Compound	Symmetry	System	Method	Remark	Result
CaSiN2	I-42d, no. 122	substitutional Bi impurity at the Si site, substituted fraction x = 1/16	MACE-MPA-0 (machine-learned potential)	-	substitution energy E_sub 5.89 eV
CaThI6	R-3, no. 148	neutral Ca-on-Th antisite, periodic cell with 32 atoms	DFT-PBEsol	doubtful: the moment doesn't fit the electron count, so bands are partly filled on this k-mesh	computed largest gap near E_F 2.724 eV; computed gap between the highest occupied and lowest unoccupied levels 0.000 eV
Ta4Al2CN	P-3m1, no. 164	neutral N vacancy defect, periodic cell with 32 atoms	DFT-r2SCAN	-	mean radial displacement of the defect's first coordination shell (positive outward) -0.098 Å; maximum atomic displacement in the host lattice 0.110 Å
IrIn3	P4_2/mnm, no. 136	substitutional Hg impurity at the In site (2-fold site), substituted fraction x = 1/24	r²SCAN+SOC	doubtful: it includes the strain energy of another functional's geometry	substitution energy E_sub -0.10 eV